We ran phonons alone in PBEsol, at 300 K on CaThH4 (P4/mmm) and found that its electron mean free path λ (300 K) is 13.9 nm.

We ran HSE06 on AgScF6 (P21/c) and found that its calculated band gap Eg is 2.59 eV.

We ran a calculation of effective masses (r2SCAN on HSE06's structure, without spin-orbit coupling) on cubic silicon nitride and found that its mh* along the lightest direction is 0.89 m_0, its maximum eigenvalue of the hole effective-mass tensor is 0.89 m_0, its vertical energy spacing from the valence band edge to the next band below is 0.48 eV, its smallest r²SCAN direct gap between the first and second conduction bands near the band edge is 0.00 eV and its minimum energy spacing between the highest and second-highest valence bands near the band edge is 0.00 eV.

We ran HSE06 on (NH4)3Si4H8Cl3 (P2) and found that its calculated band gap Eg is 3.87 eV.

We ran r2SCAN on SrIr3Ge2 (P6/mmm) and found that its calculated band gap Eg is 0.00 eV.

When ThRuBi (F-43m) is calculated with PBEsol, the intrinsic resistivity at 300 K is 135.2 micro-ohm cm.

When NaIr2O6 (P-31m) is calculated with r2SCAN, the max. atomic moment is 0.19 Bohr magnetons, the spontaneous magnetization is 0.00 T, the abs(P(EF)) is 0.0 % and the E(lowest non-FM order) − E(FM) is -6 meV per magnetic atom.

When NaCuTa2N4 (P-3m1) is calculated with r2SCAN, the mass density is 8.64 g/cm3, the decomposition energy (negative if stable) is 75 meV per atom and the energy of cohesion is 5.91 eV per atom.

We ran r2SCAN+rVV10 on MgCd2MnTe4 (I-42m) and found that its maximum eigenvalue of the hole effective-mass tensor is 2.31 m_0, its vertical energy spacing from the valence band edge to the next band below is 0.00 eV, its smallest splitting between the lowest and next conduction bands near the conduction band minimum is 0.21 eV and its minimum energy spacing between the highest and second-highest valence bands near the band edge is 0.00 eV.

We ran PBEsol on BiGaO3 (Cm) and found that its average volume per atom is 12.9 Å³/atom.

When Ra2LaI2Br5 (P21/m) is calculated with HSE06, the calculated direct gap Eg^dir is 4.35 eV.

When K2IrSe6 (R-3) is calculated with r2SCAN+rVV10, for the best-conducting or the mean polarisation (remark: above a zero of ε1 at 0.35 eV that is too damped to count), the energy ħω_pl of the lowest plasma resonance (highest-conductivity or mean polarisation) is 16.33 eV.